Calculated properties

MACE-MPA-0 (machine-learned potential) predicts that HfSiZrTiO8 (Pmm2) (remark: doubtful: the cell and its end members may not have kept one structure) has an excess enthalpy over a mechanical mixture of Pmm2 Hf2ZrTiO8 and Pmm2 Si2ZrTiO8 of 49.40 meV atom⁻¹.